{"formula": "Sc3Ag2Ga4", "sg": "C2/m", "xc": "r2SCAN", "ħω_p (intraband, unscreened) [eV]": 3.47, "minimum unscreened ħω_p over polarizations [eV]": 3.11, "lowest bulk plasmon energy [eV]": 13.46, "−ε′/ε″ (633 nm)": 0.02, "total solar absorptance of an opaque surface [%]": 45, "VLT (10 nm film) [%]": 28}
{"formula": "HfYSr2As4", "sg": "P2/m", "xc": "r²SCAN+rVV10", "ħω_p (intraband, unscreened) [eV]": 2.78, "minimum unscreened ħω_p over polarizations [eV]": 2.19, "lowest bulk plasmon energy [eV]": 15.35, "total solar absorptance of an opaque surface [%]": 62, "VLT (10 nm film) [%]": 44, "hyperbolic spectral bandwidth Δ(ħω) [eV]": 0.00}
{"formula": "PdMg3", "sg": "P6_3/mmc", "xc": "r2SCAN", "ħω_p (intraband, unscreened) [eV]": 6.83, "lowest bulk plasmon energy [eV]": 12.32, "−ε′/ε″ (633 nm)": 1.0, "total solar absorptance of an opaque surface [%]": 23, "VLT (10 nm film) [%]": 38, "hyperbolic spectral bandwidth Δ(ħω) [eV]": 0.00}
{"formula": "Zr2CoH5", "sg": "P4/ncc", "xc": "r2SCAN", "ħω_p (intraband, unscreened) [eV]": 2.84, "minimum unscreened ħω_p over polarizations [eV]": 2.67, "lowest bulk plasmon energy [eV]": 19.47, "total solar absorptance of an opaque surface [%]": 49, "VLT (10 nm film) [%]": 25, "hyperbolic spectral bandwidth Δ(ħω) [eV]": 0.00}
{"formula": "La2Pd5Au12", "sg": "R-3m", "xc": "r2SCAN", "ħω_p (intraband, unscreened) [eV]": 4.15, "minimum unscreened ħω_p over polarizations [eV]": 3.85, "−ε′/ε″ (633 nm)": 0.10, "total solar absorptance of an opaque surface [%]": 40, "VLT (10 nm film) [%]": 24, "hyperbolic spectral bandwidth Δ(ħω) [eV]": 0.00}
{"formula": "Zn4Au4La3", "sg": "Immm", "xc": "r2SCAN", "ħω_p (intraband, unscreened) [eV]": 4.30, "minimum unscreened ħω_p over polarizations [eV]": 3.30, "lowest bulk plasmon energy [eV]": 11.87, "−ε′/ε″ (633 nm)": 0.65, "total solar absorptance of an opaque surface [%]": 33, "VLT (10 nm film) [%]": 34}
{"formula": "In2Au2PdNiZr2", "sg": "P-4m2", "xc": "r2SCAN", "ħω_p (intraband, unscreened) [eV]": 4.63, "minimum unscreened ħω_p over polarizations [eV]": 4.48, "lowest bulk plasmon energy [eV]": 12.90, "total solar absorptance of an opaque surface [%]": 47, "VLT (10 nm film) [%]": 30, "hyperbolic spectral bandwidth Δ(ħω) [eV]": 0.00}
{"formula": "Cu5Sc4Y", "sg": "P4/mmm", "xc": "r2SCAN", "ħω_p (intraband, unscreened) [eV]": 4.81, "minimum unscreened ħω_p over polarizations [eV]": 3.54, "lowest bulk plasmon energy [eV]": 12.74, "−ε′/ε″ (633 nm)": 0.31, "total solar absorptance of an opaque surface [%]": 39, "VLT (10 nm film) [%]": 50}